{"compound": "reaction InCl(NH2)(g) + e⁻ → In(NH2)⁺(g) + Cl(g) + 2e⁻", "method": "B2GP-PLYP-D3(BJ)//ωB97X-D3(BJ)", "remark": "not checked against measurements", "minimum energy thermochemically required for the reaction at 0 K [eV]": 10.04}
{"compound": "pristine (001) facet of monoclinic-phase WO3", "system": "ordered monolayer of the amine C4H11N (R-NH2 → RNH2*, R = butyl), 1.84 molecules per square nanometre, with 1 in the computational cell", "method": "BEEF-vdW on rev-vdW-DF2 geometries", "remark": "this kind of calculation missed its lab check; such changes were mostly too negative", "vacuum level shift ΔE_vac on coating, excluding band bending [eV]": -1.31}